Within DFT-r2SCAN, ZrSnO4 (Cmmm) (temperature: 300, carriers: electrons, doping: 19) is found to have a ratio of the best axis's peak power factor with electrons at 300 K by AMSET to the worst axis's at that doping of 1.3, a peak figure of merit with electrons at 300 K for an assumed lattice of 0.12, an electrons' deformation potential of 5.0 eV, an electronic permittivity, as AMSET was given it of 4.3, a static permittivity, as AMSET was given it of 18.4 and a polar phonon's effective energy of 73 meV.
Within DFT-r2SCAN, strontium calcium oxide (SrCa$_4$O$_5$) (I4/m) (temperature: 300, carriers: electrons, doping: 19) is found to have a ratio of the best axis's peak power factor with electrons at 300 K by AMSET to the worst axis's at that doping of 1.0, a peak figure of merit with electrons at 300 K for an assumed lattice of 0.40, an electrons' deformation potential of 3.0 eV, an electronic permittivity, as AMSET was given it of 3.5, a static permittivity, as AMSET was given it of 16.1 and a polar phonon's effective energy of 65 meV.
Within DFT-r2SCAN, gallium aluminum nitride (GaAlN$_2$) (P3m1) (temperature: 300, carriers: electrons, doping: 19) is found to have a ratio of the best axis's peak power factor with electrons at 300 K by AMSET to the worst axis's at that doping of 1.0, a peak figure of merit with electrons at 300 K for an assumed lattice of 0.19, an electrons' deformation potential of 6.3 eV, an electronic permittivity, as AMSET was given it of 4.8, a static permittivity, as AMSET was given it of 9.0 and a polar phonon's effective energy of 99 meV.
FeSi-type ruthenium monosilicide (temperature: 300, carriers: electrons, doping: 19) was studied in DFT-r2SCAN, where its ratio of the best axis's peak power factor with electrons at 300 K by AMSET to the worst axis's at that doping equals 1.0, its peak figure of merit with electrons at 300 K for an assumed lattice equals 3.00, its electrons' deformation potential equals 1.0 eV, its electronic permittivity, as AMSET was given it equals 34.2 and its static permittivity, as AMSET was given it equals 49.3.